Within r2SCAN, an O vacancy with added F near the interface of Al-doped HfO2/SiO2 on Si(001) (0.5 Å into the amorphous SiO2 from interface 2, the first interface of SiO2 with HfO2) (remark: one site in one model; the passivant doesn't stay bonded at the defect; not checked against measurements) is found to have a binding energy (positive if bound) relative to a free F atom (Fermi level at mid-gap of Si) of 5.46 eV and a binding energy (positive if bound) relative to a free F atom (Fermi level at the CBM of Si) of 5.84 eV. Within HSE06, a nitrogen dangling bond with three Ga neighbours plus an added F atom, near the interface of an Al2SiO5 on GaN(0001) stack (N-face GaN(000-1)/Al2SiO5, interface no. 2, 1.2 Å on the GaN side) (remark: one site in one model; the site was built around H, so may be tight; a lower structure may be missing; the passivant doesn't stay bonded at the defect; the defect moves or rebonds away from this site; its depth differs with its charge; not checked against measurements) is found to have a binding energy (positive if bound) relative to a free F atom (charge -1 before and after) of 3.40 eV, a binding energy (positive if bound) relative to a free F atom (Fermi level at mid-gap of GaN) of 3.35 eV and a binding energy (positive if bound) relative to a free F atom (Fermi level at the CBM of GaN) of 4.45 eV. an O vacancy with added F near the interface of HfO2 on GaN(0001) (0.8 Å into the amorphous HfO2 from interface 1, the Ga face, (0001), of GaN against HfO2) was studied in HSE06 (remark: one site in one model; includes a wider rearrangement of the stack; a lower structure may be missing; not checked against measurements), where its binding energy (positive if bound) relative to a free F atom (Fermi level at the VBM of GaN) equals 4.43 eV and its binding energy (positive if bound) relative to a free F atom (Fermi level at mid-gap of GaN) equals 6.04 eV. Within r2SCAN, C on Si's site with added F near the interface of nitrided SiO2 on the polar faces of 4H-SiC (3.2 Å into the 4H-SiC from interface 1, the Si face, (0001), of 4H-SiC against nitrided SiO2) (remark: one site in one model; not checked against measurements) is found to have a binding energy (positive if bound) relative to a free F atom (charge 0 before and after) of 1.97 eV, a binding energy (positive if bound) relative to a free F atom (charge -1 before and after) of 2.05 eV, a binding energy (positive if bound) relative to a free F atom (Fermi level at mid-gap of 4H-SiC) of 1.97 eV and a binding energy (positive if bound) relative to a free F atom (Fermi level at the CBM of 4H-SiC) of 2.05 eV. Within HSE06, (N_O + F) near the a-SiO2/a-InGaZnO4 interface (model 2) (3.5 Å into the a-InGaZnO4 from interface 1) (remark: one site in one model; includes a wider rearrangement of the stack; an unsure charge correction; not checked against measurements) is found to have a binding energy (positive if bound) relative to a free F atom (charge +5 before and after) of 1.11 eV, a binding energy (positive if bound) relative to a free F atom (charge +4 before and after) of 4.27 eV, a binding energy (positive if bound) relative to a free F atom (charge +3 before and after) of 4.19 eV and a binding energy (positive if bound) relative to a free F atom (Fermi level at mid-gap of amorphous InGaZnO4) of 2.79 eV. an O vacancy with added F near the interface of amorphous Al2O3 on SnO(001) (located in SnO, interface 1 at a distance of 2.7 Å) was studied in HISS (remark: one site in one model; includes a wider rearrangement of the stack; a lower state of another sort isn't counted; not checked against measurements), where its binding energy (positive if bound) relative to a free F atom (Fermi level at the VBM of SnO) equals 3.03 eV, its binding energy (positive if bound) relative to a free F atom (Fermi level at mid-gap of SnO) equals 3.23 eV and its binding energy (positive if bound) relative to a free F atom (Fermi level at the CBM of SnO) equals 3.43 eV.